Simulation summary

According to HSE12s+SOC, Ag5PdAl9 (R3) (+3.6% biaxial strain in the (10-10) plane) has a calculated energy band gap of 0.00 eV.
According to r2SCAN, cubic KrF2 (Fm-3m, #225) has a calculated energy band gap of 0.00 eV.
At the B3LYP level, monoclinic C6H8Cl2N2Ni (P2/c, #13) (at a pressure of 3 GPa) shows a calculated energy band gap of 3.63 eV.
According to optB88-vdW, rhombohedral MgIn2HfO6 (R-3, #148) has a calculated energy band gap of 2.70 eV.
According to r²SCAN+D3(BJ), monoclinic TiZr2S5Se (Cm, #8) has a calculated energy band gap of 0.68 eV.
At the evGW0@r²SCAN level, rhombohedral Cd4Se3Te (R3m, #160) shows a calculated energy band gap of 1.08 eV.
According to HSE06, monoclinic Zr4FeNiSb2 (Pm, #6) (at the lattice parameters of Zr4FeNiAs2) has a calculated energy band gap of 0.00 eV.
According to HSE06, orthorhombic SrCaZnP2 (Cmc21, #36) ((001) biaxial strain, ε = -3%) has a calculated energy band gap of 1.63 eV.
At the mBEEF level, cubic LaCu3O4 (Pm-3n, #223) (at a pressure of 12 GPa) shows a calculated energy band gap of 0.00 eV.
According to ωB97X, hexagonal RbYbSe2 (P63/mmc, #194) (at the lattice parameters of KYbSe2) (remark: 4f levels left out) has a calculated energy band gap of 7.29 eV.
According to r²SCAN0, monoclinic NaGaCr2O8 (C2/m, #12) (+3.6% equibiaxial strain in (100), other strain components zero) has a calculated energy band gap of 4.50 eV.
According to HSE06, trigonal GaAl2Bi3 (P3m1, #156) (at the lattice parameters of GaAl2Sb3) has a calculated energy band gap of 0.23 eV.
According to MS-B86bl, rhombohedral BAl6As6Sb (R3m, #160) (at the lattice parameters of BAl6P6Sb) has a calculated energy band gap of 0.00 eV.
At the HSE06+D3(BJ) level, monoclinic C14H18Ag2Cl4N2 (C2/m, #12) shows a calculated energy band gap of 1.28 eV.
At the PBEsol level, TiIn2AlO6 (R3) shows a calculated energy band gap of 0.00 eV.
At the r²SCAN+D3(BJ) level, C6H6O4 (P21) shows a calculated energy band gap of 3.70 eV.
At the HSE06 level, monoclinic C10H10I2N2Pd (C2/m, #12) shows a calculated energy band gap of 2.84 eV.
At the HSEsol level, Hf2Te (C2/m) (+1% biaxial strain in the (001) plane) shows a calculated energy band gap of 0.00 eV.
According to SCAN0, tetragonal Zn2SnSiSb4 (I-4, #82) has a calculated energy band gap of 1.52 eV.
At the SCAN level, CoCrCl6 (R-3) shows a calculated energy band gap of 0.00 eV.
At the r2SCAN level, trigonal AuAgCl6 (P312, #149) (at a pressure of 1 GPa) shows a calculated energy band gap of 0.18 eV.
At the HSE06 level, rhombohedral Zr2Co3Ni (R-3m, #166) (+1.5% equibiaxial strain in (10-10), other strain components zero) shows a calculated energy band gap of 0.00 eV.
As measured, unstrained Nb3Sn (A15, Pm-3n) has a band gap of 0 eV (a metal, no gap). According to HSE06, cubic Nb3Sn (+2.4% strain along [001], no Poisson relaxation) has a calculated energy band gap of 0.00 eV.
At the LAK level, tetragonal CaAg2Se4 (I41/a, #88) shows a calculated energy band gap of 0.00 eV.